Hf2Ge(101)/PtSe2(0001)
functional: r2SCAN+rVV10
work per unit area to separate the interface into two free surfaces: 1.70 J m⁻²
minimum atom–atom distance between film and substrate: 2.56 Å
work function difference (film minus the substrate): -1.34 eV

Mo2N(001)/TaIr3(100)
functional: r2SCAN+rVV10
work per unit area to separate the interface into two free surfaces: 4.71 J m⁻²
minimum atom–atom distance between film and substrate: 2.16 Å
work function difference (film minus the substrate): -1.43 eV

NbRu(110)/Y2SiO5(20-1)
functional: r2SCAN+rVV10
remark: this method failed a lab check: work of separation
work per unit area to separate the interface into two free surfaces: 1.94 J m⁻²

interface between Cu3Au(111) and B-terminated ZrB2(0001)
functional: r2SCAN+rVV10
reversible work per unit area to separate the interface into two free surfaces: 3.87 J m⁻²
work of adhesion (capped at twice the metal surface energy): 3.26 J m⁻²
equilibrium wetting angle θeq: 0 deg
interfacial distance: 1.83 Å

SiGe(110)/rhombohedral LaAlO3(10-14)
functional: r2SCAN+rVV10
work per unit area to separate the interface into two free surfaces: 1.94 J m⁻²
minimum atom–atom distance between film and substrate: 1.75 Å
interface dipole barrier: 2.59 eV

interface between Rh(111) and corundum-type Ga2O3(11−20)
functional: r2SCAN+rVV10
remark: this method failed a lab check: a work of adhesion's change between two substrates
reversible work per unit area to separate the interface into two free surfaces: 1.71 J m⁻²
work of adhesion (capped at twice the metal surface energy): 1.71 J m⁻²
equilibrium wetting angle θeq: 111 deg

Fd-3m MgAl2O4(110) on Immm RbO(001)
functional: r2SCAN+rVV10
work per unit area to separate the interface into two free surfaces: 0.75 J m⁻²
minimum atom–atom distance between film and substrate: 1.82 Å
interface dipole barrier: 2.60 eV

cubic NbN(100)/CuScS2(11-20)
functional: r2SCAN+rVV10
remark: this method failed a lab check: work of separation
work per unit area to separate the interface into two free surfaces: 1.41 J m⁻²

Fe3O4(111)/Cu2MgSiS4(110)
functional: r2SCAN+rVV10
remark: this method failed a lab check: work of separation
work per unit area to separate the interface into two free surfaces: 1.07 J m⁻²

interface between Os(0001) and diamond-type C(111)
functional: r2SCAN+rVV10
remark: this method failed its lab check
reversible work per unit area to separate the interface into two free surfaces: 2.58 J m⁻²
work of adhesion (capped at twice the metal surface energy): 2.58 J m⁻²
equilibrium wetting angle θeq: 107 deg

P-3m1 MgO2H2(0001) on P63/mmc MoTe2(0001)
functional: r2SCAN+rVV10
work per unit area to separate the interface into two free surfaces: 0.27 J m⁻²
minimum atom–atom distance between film and substrate: 2.66 Å
interface dipole barrier: -0.23 eV

NbC(100)/Li3N(11-20)
functional: r2SCAN+rVV10
remark: this method failed a lab check: work of separation
work per unit area to separate the interface into two free surfaces: 1.91 J m⁻²

Pnnm CuSe2(101) on P4mm BaTiO3(100)
functional: r2SCAN+rVV10
remark: this method failed a lab check: work of separation
work per unit area to separate the interface into two free surfaces: 0.53 J m⁻²

Si2CN4(100)/ZnAl2S4(100)
functional: r2SCAN+rVV10
work per unit area to separate the interface into two free surfaces: 1.22 J m⁻²
minimum atom–atom distance between film and substrate: 1.84 Å
interface dipole barrier: -0.62 eV

AlInAs2(100) [zincblende (110)]/ZrS3(001)
functional: r2SCAN+rVV10
work per unit area to separate the interface into two free surfaces: 0.24 J m⁻²
minimum atom–atom distance between film and substrate: 3.38 Å
interface dipole barrier: 0.09 eV

interface between Ag(001) and W-terminated WC(0001)
functional: r2SCAN+rVV10
reversible work per unit area to separate the interface into two free surfaces: 3.20 J m⁻²
work of adhesion (capped at twice the metal surface energy): 2.59 J m⁻²
equilibrium wetting angle θeq: 0 deg
interfacial distance: 2.34 Å

ZnSnP2(110)/AlAs(110)
functional: r2SCAN+rVV10
reversible work per unit area to separate the interface into two free surfaces: 1.95 J m⁻²
d_min across the interface: 2.35 Å
interface dipole potential step: 0.09 eV

LuN(100)/ZnGeN2(010)
functional: r2SCAN+rVV10
work per unit area to separate the interface into two free surfaces: 1.28 J m⁻²
minimum atom–atom distance between film and substrate: 1.92 Å
interface dipole barrier: -1.44 eV

P21/m Ta2Se3(10-1) on P63/mmc AuSn(10-11)
functional: r2SCAN+rVV10
work per unit area to separate the interface into two free surfaces: 0.72 J m⁻²
minimum atom–atom distance between film and substrate: 2.56 Å
work function difference (film minus the substrate): -0.04 eV

stack of two BaSnF4 monolayers
functional: r2SCAN+rVV10
energy per unit area required to separate the layers: 0.32 J m⁻²
shear stiffness per unit area: 19.7 GPa/nm
vertical gap between the layers' outermost atomic centres: 2.601 Å

CuPN2(110)/Ar(111)
functional: r2SCAN+rVV10
work per unit area to separate the interface into two free surfaces: 0.17 J m⁻²
minimum atom–atom distance between film and substrate: 3.34 Å
interface dipole barrier: 0.24 eV

ZrB12(110)/Y2O3(110)
functional: r2SCAN+rVV10
remark: this method failed a lab check: work of separation
work per unit area to separate the interface into two free surfaces: 2.55 J m⁻²

NiAs(10-10)/CaMnO3(100)
functional: r2SCAN+rVV10
remark: this method failed a lab check: work of separation
work per unit area to separate the interface into two free surfaces: 1.50 J m⁻²

LaS(100)/Sr2SnS4(100)
functional: r2SCAN+rVV10
remark: this method failed a lab check: work of separation
work per unit area to separate the interface into two free surfaces: 1.25 J m⁻²